Computed values

With r2SCAN meta-GGA, we obtain for hexagonal V3AlC2 in P63/mmc, No. 194 a λ × mean-squared phonon energy from r2SCAN (SOC correction included, if any) of 735 meV² and a r2SCAN logarithmically averaged phonon energy ħω_log, with the spin-orbit coupling correction if any of 41.6 meV.

Calculations on Sc3O2S2 in P-6m2 with r2SCAN meta-GGA yield a λ × mean-squared phonon energy from r2SCAN (SOC correction included, if any) of 464 meV² and an ωln of 30.8 meV.

With r2SCAN meta-GGA, we obtain for tetragonal Sc4GeS3 in I4/mmm, No. 139 a λ × mean-squared phonon energy from r2SCAN (SOC correction included, if any) of 216 meV² and an ωln of 23.2 meV.

Calculations on cubic Pd6Ag2P in Fm-3m, No. 225 with r2SCAN meta-GGA yield a λ × mean-squared phonon energy from r2SCAN (SOC correction included, if any) of 62 meV² and a r2SCAN logarithmically averaged phonon energy ħω_log, with the spin-orbit coupling correction if any of 10.5 meV.

With Eliashberg theory (on r2SCAN's linear response, with PBEsol's spin-orbit correction), we obtain for tetragonal TaNb2Sn in P4/mmm, No. 123 a λ × mean-squared phonon energy from r2SCAN (SOC correction included, if any) of 137 meV² and a r2SCAN logarithmically averaged phonon energy ħω_log, with the spin-orbit coupling correction if any of 16.5 meV.

With Eliashberg theory (on r2SCAN's linear response, with PBEsol's spin-orbit correction), we obtain for rhombohedral Hf2AsTe2 in R-3m, No. 166 a λ × mean-squared phonon energy from r2SCAN (SOC correction included, if any) of 77 meV² and a r2SCAN logarithmically averaged phonon energy ħω_log, with the spin-orbit coupling correction if any of 11.4 meV.

Calculations on monoclinic HfTe3 in P21/m, No. 11 with Eliashberg theory (on r2SCAN's linear response, with PBEsol's spin-orbit correction) yield a λ × mean-squared phonon energy from r2SCAN (SOC correction included, if any) of 89 meV² and a r2SCAN logarithmically averaged phonon energy ħω_log, with the spin-orbit coupling correction if any of 9.9 meV.

With r2SCAN meta-GGA, we obtain for hexagonal ScS in P63/mmc, No. 194 a λ × mean-squared phonon energy from r2SCAN (SOC correction included, if any) of 201 meV² and a r2SCAN logarithmically averaged phonon energy ħω_log, with the spin-orbit coupling correction if any of 23.0 meV.

Calculations on orthorhombic Hf3BN2 in Immm, No. 71 with Eliashberg theory (on r2SCAN's linear response, with PBEsol's spin-orbit correction) yield a λ × mean-squared phonon energy from r2SCAN (SOC correction included, if any) of 925 meV² and a r2SCAN logarithmically averaged phonon energy ħω_log, with the spin-orbit coupling correction if any of 31.4 meV.

With r2SCAN meta-GGA, we obtain for rhombohedral YO in R-3m, No. 166 a λ × mean-squared phonon energy from r2SCAN (SOC correction included, if any) of 92 meV² and a r2SCAN logarithmically averaged phonon energy ħω_log, with the spin-orbit coupling correction if any of 16.2 meV.

With r2SCAN meta-GGA, we obtain for orthorhombic Cu7Ag in Pmmm, No. 47 a λ × mean-squared phonon energy from r2SCAN (SOC correction included, if any) of 49 meV² and an ωln of 16.6 meV.

With r2SCAN meta-GGA, we obtain for cubic NiCu7 in Fm-3m, No. 225 a λ × mean-squared phonon energy from r2SCAN (SOC correction included, if any) of 44 meV² and an ωln of 19.0 meV.

Calculations on tetragonal Ba4LaO5 in I4, No. 79 with r2SCAN meta-GGA yield a λ × mean-squared phonon energy from r2SCAN (SOC correction included, if any) of 199 meV² and an ωln of 19.4 meV.

Calculations on rhombohedral Ca2N in R-3m, No. 166 with r2SCAN meta-GGA yield a λ × mean-squared phonon energy from r2SCAN (SOC correction included, if any) of 116 meV² and an ωln of 28.6 meV.

With Eliashberg theory (on r2SCAN's linear response, with PBEsol's spin-orbit correction), we obtain for C40 TaSi2 in P6422, No. 181 a λ × mean-squared phonon energy from r2SCAN (SOC correction included, if any) of 338 meV² and a r2SCAN logarithmically averaged phonon energy ħω_log, with the spin-orbit coupling correction if any of 23.5 meV.

Calculations on tetragonal Nb5As4 in I4/m, No. 87 with r2SCAN meta-GGA yield a λ × mean-squared phonon energy from r2SCAN (SOC correction included, if any) of 160 meV² and an ωln of 19.7 meV.